Simulation summary

crystal & case & functional & remark & result \\
\hline
Pd at the Σ9 symmetric tilt boundary with GB plane (221) and tilt axis [1-10] in bcc Mo & area per solute atom of 0.89 nm² & RPBE & the same calculation in r2SCAN missed its lab check & min E_seg vs. substitutional solute in bulk Mo (E_seg < 0: segregation favored) -1.32 eV \\
Ru at the Mo(110)/TiN(111) coincidence interface with N-terminated TiN & solute on an Mo site 2.9 Å from the interface, one per 0.98 nm², 14:13 cell match, 0.8° rotation, TiN strain 0.2% and -2.7% & r²SCAN & not checked against measurements; an idealized interface, with no sites tried inside the TiN & ΔE_seg (bulk Mo substitutional reference, negative = exothermic segregation) -0.55 eV \\